DFT results

Crystal & Symmetry & System & Theory & Remark & Result \\
\hline
L12 Fe3Ge (1 1 1) surface & - & 8.3 Å film & DFT (PBE) & doubtful: it includes the strain energy of another functional's geometry & surface energy 1.5 J/m² \\
2H-GaCuO2 (11-20) surface & P63/mmc & 6.0 Å film & DFT (PBE) & - & surface energy 0.8 J/m² \\
TaNb3C4 & R-3m & - & DFT (PBEsol) & - & formation energy -0.6 eV per atom \\
TiWC2 & - & slab model of the (11-20) surface, about 8 Å thick ({110} on the underlying cubic axes), with Hf for the outermost Ti & RPBE & - & density of states within about 0.2 eV of the Fermi level 0.474 states/eV per atom \\